Within CCSD(T)//ωB97X-D3(BJ), the abstraction reaction SiH$_3$I + H → SiH$_3$ + HI in the gas phase (remark: the same calculation in ωB97M-V missed its lab check on activation energies; its basis overbinds saddles with such heavy atoms, so the barrier is probably too low) is found to have an enthalpy of activation at 298 K (doublet pathway, from separated reactants) of 21.3 kJ mol⁻¹.

Within PBE0-D3(BJ), gaseous [TiF4]2 is found to have a shortest Ti–F bond distance between the central atom and a ligand of 1.734 Å, a max. Ti-F bond length (central atom to ligand) of 2.163 Å, an intrinsic atomic orbital charge on the central Ti of 1.79 e, a q(Ti) of the central atom from Bader analysis of 2.50 e and a distance between the two central atoms of 3.283 Å.

Within r²SCAN+rVV10, a free-standing (101) slab of polar orthorhombic (Pca21) ZrO$_2$ with 8 cation layers ([001] polar axis, 1×2 in-plane cell, 3 OH⁻ per 74 Å² cell bound to the positive side, each balanced by one H⁺ bound to the negative side) (remark: not checked against measurements) is found to have a bulk-normalized polar displacement at the slab center (component along the bulk polarization) of 139 %, a magnitude of the in-plane cation off-centering relative to the anions at the slab center of 0.264 Å and a polar displacement of cations relative to anions at the film center, toward the positive surface of 0.304 Å.

An H atom (neighbours Zn at 1.83 Å (which has 4 O); nearest O at 2.16 and 2.39 Å) with the most spin in its sphere at interstitial H (charge 0; as H on metal; nearest metals Zn at 1.8 Å, Ga at 2.2 Å, Zn at 2.4 Å, Zn at 2.6 Å and Ga at 2.7 Å) in non-crystalline InGaZnO$_4$ formed by cooling at 3 kelvin per picosecond was studied in LAK on r²SCAN geometries (remark: a learned potential made the glass; this form is never the stable one in HSE06), where its s-projected atomic spin population (PAW sphere) equals 0.256 electrons.

Within rev-vdW-DF2, an ordered monolayer of the alkyne C14H26 (R-C≡CH → RCC* + ½ H2, R = dodecyl) on clean Mo(110) (coverage 4.09 molecules nm⁻², 2 per surface cell) is found to have a number of tail bonds in the gauche conformation of 0 per cell, an average number of bonds to the surface of 6 per molecule and an average adsorbate–substrate bond length d(C–Mo) of 2.22 Å.

Within r²SCAN ΔSCF on r²SCAN+rVV10 geometries, an Al atom (bonded to 3 Cl, and to 3 O of the surface) of intact adsorbed AlCl3 on hydroxylated MgO(111), with 13.1 bridging OH per nm² (coverage 1.09 per nm²) (remark: not checked against measurements) is found to have an Al 2p3/2 core-level shift with respect to Al bound to 3 Cl atoms in gaseous AlCl$_3$ of -5.37 eV, an Al 2p3/2 binding-energy shift excluding final-state relaxation, relative to Al coordinated to 3 Cl in gaseous AlCl$_3$ of -4.25 eV and an Al 2p3/2 final-state shift (screening part only) vs. Al bonded to 3 Cl in AlCl$_3$(g) of -1.12 eV.

Within RPBE//r²SCAN+rVV10, the reaction H2(g) + Cl* → H* + HCl(g) (exchange with a surface group; the two bonds swap partners) at a surface Si atom on Cl-covered Si(001)-2×1, strained by +3.0% in its plane (2.51 nm² cell) (remark: not checked against measurements) is found to have an adsorption energy before reaction (negative if bound) of 0.01 eV, a reaction energy with both reactants and products at infinite separation of 0.53 eV, an E(adsorbed products) − E(separated reactants), before desorption of 0.58 eV and a desorption energy of the gas-phase product of -0.05 eV.

N2H4 adsorbed on Ir(111) precovered with 11.6 F per nm² (1.03 nm² cell) was studied in optB88-vdW//rev-vdW-DF2 (remark: the same calculation in rev-vdW-DF2 missed its lab check on clean surfaces), where its binding energy to the surface (negative if bound) equals -4.21 eV and its weakening of adsorption relative to the clean surface (positive if weaker) equals -2.57 eV.

Within r²SCAN on HSE06 geometries, a defect pair of a fluorine dopant on an oxygen site and a phosphorus dopant on a silicon site in α-quartz silicon(IV) oxide [P3$_2$21, #154] (charge +1, spin 1/2, about C1 symmetry, nucleus: F with 1 Si at 1.59 Å, part of the defect, 2.87 Å from the atom with the most spin) (remark: this charge is never the stable one; in a test radical the isotropic part was over 25% off the all-electron value) is found to have an isotropic ¹⁹F hyperfine coupling constant of 17.0 MHz and an anisotropic ¹⁹F hyperfine constant b (A∥ = a + 2b) of 2.56 MHz.

Tricarbonyl(trimethylenemethane)ruthenium adsorbed on a full inhibitor layer of benzotriazole (bound by benzotriazole + NH2* → C6H4N3* + NH3; 3.4 per nm²) on amorphous Si$_3$N$_4$ surface with 4.3 NH$_2$ nm⁻² and 4.3 NH nm⁻² (10 Pa gas pressure, 1.16 nm² cell) was studied in transition-state theory on rev-vdW-DF2//r²SCAN+rVV10 (remark: not checked against measurements; one patch of a glass that a learned potential made; the slab has a lower form; with estimated vibrations), where its log₁₀ of the equilibrium fractional surface coverage of the undissociated molecule at 250 °C, reactions excluded equals -9.5.

Within r²SCAN, a Zn atom (bonded to 4 O; 3.97 Å from the defect) at interstitial H (charge +1; as a hydroxyl; nearest metals Zn at 2.3 Å, Zn at 2.4 Å, Zn at 2.5 Å, Zn at 2.6 Å and In at 2.7 Å) in In-Ga-Zn oxide (amorphous, 1:1:4 metal atomic ratio) (remark: such values missed their lab check; a learned potential made the glass) is found to have a ⁶⁷Zn quadrupole coupling constant (C_Q) of 16.3 MHz and an asymmetry parameter of the nuclear quadrupole interaction of 0.50.

Within LDA, antipolar orthorhombic (Pbca) Hf$_{0.5}$Zr$_{0.5}$O$_2$ doped with 6.25 cat.% Cd, charge-compensated by oxygen vacancies on 3.12% of the O sites (zero stress, one Hf$_{15}$Zr$_{15}$Cd$_2$O$_{62}$ special quasirandom structure (SQS)) (remark: not checked against measurements) is found to have an energy difference from the polar Pca2_1 phase, E − E(Pca2_1) of -18.3 meV per formula unit.

Within GGA-PBEsol, H-doped perovskite SrTiO$_3$ (2 interstitial H, 1 Sr-site vacancy in 8 formula units) (lowest-energy ordering sampled, stress-free Pm structure) (remark: not checked against measurements) is found to have a min. optical phonon freq. at Γ (41 atoms/cell, no NAC) of 59 cm-1 and a maximum optical phonon frequency at Γ (41-atom cell, LO–TO splitting neglected) of 3613 cm-1.

A Cl atom (in Cl2Si; bonded to Si, and to Ru of the surface) of reacted SiCl4 (split into Cl2Si (on O and Ru) and 2 × Cl (on Ru)) on Ru(0001)-(2×2) with 0.25 ML of O in hcp sites (adsorption density 0.99 nm⁻²) was studied in r²SCAN ΔSCF on r²SCAN+rVV10 geometries (remark: its lab check passed, but had no case like this; other products may be lower), where its Cl 2p3/2 core-level binding energy (CLBE, Fermi-level reference, aligned to one measured peak) equals 198.77 eV.

the Si-terminated (10$\bar{1}$1) slab of hexagonal MoSi$_2$ with adsorbed cyclic CH(SiI$_3$)CHCHCHCH was studied in rev-vdW-DF2 (remark: this method missed its lab check), where its binding energy to the surface (negative if bound) equals -1.63 eV and its E$_{form}$ using HI, SiH$_4$, CH$_4$ and H$_2$ gases as references equals 2.19 eV.

the reactant complex of the gas-phase reaction Ru(chd)(CO)2 + SiH3NHSiH3 → RuH(N(SiH3)2)(chd)(CO)2 (singlet; second reactant: a molecular model of an imide bridge; surface modeled: silicon nitride; chd: 1,3-cyclohexadiene) was studied in PW6B95-D3(BJ)//ωB97X-D3(BJ) (remark: not checked against measurements), where its enthalpy at 298 K with respect to the infinitely separated reactants equals -111.1 kJ mol⁻¹.

An antimony dopant on a beryllium site in wurtzite beryllium monoxide was studied in DD-RSH-CAM (remark: a charge may not be stable; the host's gap may be too wide), where its (3+/2+) triple donor level above the valence band equals 4.58 eV, its (3+/2+) triple donor level below the conduction band equals 7.10 eV, its (2+/+) double donor level above the valence band equals 4.65 eV, its (2+/+) double donor level below the conduction band equals 7.03 eV, its (-/2-) double acceptor level above the valence band equals 8.90 eV and its (-/2-) double acceptor level below the conduction band equals 2.78 eV.

An O atom (neighbours Ga at 1.85 Å (which has 4 O), Zn at 1.89 Å (4 O), In at 2.10 Å (4 O); 3.13 Å from the defect) at an O vacancy (charge +1; the missing O was bonded to 1 In, 1 Ga and 1 Zn; nearest metals Ga at 1.6 Å, In at 2.0 Å, Zn at 2.4 Å, Zn at 3.2 Å and Zn at 3.3 Å) in In-Ga-Zn oxide (amorphous, 1:1:2 metal atomic ratio) was studied in r²SCAN (remark: a learned potential made the glass; this form is never the stable one in HSE06), where its s-projected atomic spin population (PAW sphere) equals 0.005 electrons and its p-orbital spin population in the atom's PAW sphere equals 0.046 electrons.

Within B2GP-PLYP-D3(BJ)//ωB97X-D3(BJ), the gas-phase ion-pair formation e⁻ + MoCl4(NCMe)2 → MoCl4(NCMe)⁻ + MeCN⁺ + e⁻ (NCMe: acetonitrile) (remark: not checked against measurements) is found to have a thermochemical threshold at 0 K of 10.30 eV.

the gas-phase reaction AlMe2Cl + NH3 → AlMeCl(NH2) + CH4 was studied in CCSD(T)//PBE0-D3(BJ) (remark: not checked against measurements; the barrier from the reactants' complex may be much higher), where its H$_{TS}$ − ΣH(separated reactants) at 298 K, one step equals 20.2 kJ mol⁻¹.

A Ta atom (in Cl4Ta; bonded to 4 Cl, and to 2 O of the surface) of the adsorbed product of the step O-H* + TaCl5 → O-TaCl4* + HCl on hydroxylated monoclinic HfO$_2$ (001) facet with 7.6 μ-OH groups per nm² (adsorption density 0.95 nm⁻²) was studied in PBEsol ΔSCF on r²SCAN+rVV10 geometries (remark: not checked against measurements; the product may have lower forms; less sure for a transition metal in a compound), where its Ta 4f7/2 core-level shift with respect to Ta bound to 5 Cl atoms in gaseous TaCl$_5$ equals -2.24 eV.

elemental rhodium [Fm$\bar{3}$m, #225] was studied in PBEsol + Boltzmann transport with electron-phonon scattering (remark: the same calculation in r2SCAN missed its lab check on Hall coefficients for a constant mean free path), where its low-field ordinary Hall constant at 295 K (positive if hole-like) equals 0.647 ×10⁻¹⁰ m³/C and its phonon-limited μ$_H$(295 K) equals 16 cm2/V·s.

Si on O's site in rutile GeO2 [P42/mnm] was studied in r²SCAN with HSE06 band edges (remark: an unsure finite-size correction; such peaks were too low in GaN), where its PL band maximum ħω_max for radiative capture of a VBM hole in charge state +2 equals 1.23 eV.

The 90° Shockley partial in AlSb [F-43m] (Burgers vector 1/6⟨112⟩, line along ⟨110⟩, glide plane (111), core structure: glide set, with the single-period reconstruction, dipole array with cores 21 Å apart) was studied in r²SCAN (remark: the same calculation in HSE06 missed its lab check; the cell has little or no gap, so it may not be converged), where its HOMO position above bulk E$_v$, both cores considered, bulk bandgap 1.52 eV equals 0.24 eV and its lowest unoccupied state above the bulk valence band maximum, over both dislocation cores, for a bulk band gap of 1.52 eV equals 0.32 eV.

Within ωB97M-V/SMD//B3LYP-D4 with no outer waters and a literature proton hydration energy, the aqueous equilibrium H2S2O3 ⇌ HS2O3⁻ + H⁺ (ligand, in any protonation state: thiosulfate) (remark: this method missed its lab check; the method's mean absolute error on like measurements is 3.0 log units) is found to have an acid ionization constant (pK_a) at 25 °C of -11.9 and a Δ$_r$G° at 25 °C of -68.0 kJ mol⁻¹.

An interstitial copper atom in zinc-blende aluminium arsenide (chemical potentials referenced to the elemental phases) was studied in rev-vdW-DF2 with HSE06 band edges (remark: a lower state may be missing; not checked against measurements), where its formation energy for E$_F$ in the middle of the band gap equals 1.32 eV and its most stable charge state with the Fermi level at midgap equals 1 e.

CHNH2 adsorbed on Ni-terminated δ-Ni2Si(100) (axes b < a < c) was studied in optB88-vdW//rev-vdW-DF2 (remark: the same calculation in rev-vdW-DF2 missed its lab check), where its energy of formation from CH$_4$(g), NH$_3$(g) and H$_2$(g) equals 1.10 eV.

Ir single atom on defective free-standing 1H-TaS$_2$ monolayer with one missing Ta atom (at the preferred binding site) was studied in rev-vdW-DF2, where its vertical distance from the sheet midplane equals 0.00 Å, its q$_{Bader}$(Ir) equals 0.28 e, its μ_Ir (Hirshfeld) equals 0.00 μB, its spin moment of the whole cell (N↑ − N↓) equals 0 μB, its minimum Ir–S distance equals 2.42 Å and its minimum Ir–Ta distance equals 3.31 Å.

Within ωB97M(2)//PBE0-D3(BJ), the gas-phase reaction BHI2 → BHI + I (remark: not checked against measurements) is found to have a bond dissociation enthalpy at 298 K of 346.4 kJ mol⁻¹.

Within HSE06 on r²SCAN geometries, an O atom (bonded to 1 In, 1 Ga and 1 Zn; 3.07 Å from the defect) at an O vacancy holding one H (charge +1; as H on metal; the missing O was bonded to 3 Ga; nearest metals Ga at 1.8 Å, Ga at 2.0 Å, Ga at 2.1 Å, Ga at 2.8 Å and Ga at 3.4 Å) in In-Ga-Zn oxide (amorphous, 1:4:1 metal atomic ratio) (remark: such values missed their lab check; a learned potential made the glass) is found to have a nuclear quadrupole coupling constant C_Q of ¹⁷O of 5.29 MHz.

the reactant complex of the gas-phase protolysis Al(N(CH3)2)3 + CH3OH → Al(N(CH3)2)2(CH3O) + HN(CH3)2 (calculated as a singlet) was studied in ωB97X-D3(BJ), where its hydrogen–nitrogen distance for the bond that the reaction forms equals 2.60 Å and its Mayer bond order (MBO) of the H–N bond created during the reaction equals 0.00.

Within HSE, substrate-free 1L 2H-MoSe$_2$ with one P adatom (remark: the same atoms are lower as another defect; not checked against measurements) is found to have a formation energy when neutral (from black P) of 3.11 eV.